Simulation summary

formula; symmetry; theory; remark; highest Γ-point phonon frequency [cm^-1]
NaInGeS4; I-4, #82; MACE-MPA-0+D3(BJ) (machine-learned potential); without LO-TO splitting; 382